Crystal & Symmetry & Functional & Calculated E_g^dir [eV] & Mass per unit volume [g/cc] & Energy above the convex hull of competing phases [meV/atom] \\
\hline
Cs3AgAu2Sb2 & C2/m & DFT-HSE06 & 1.79 & 6.16 & -23 \\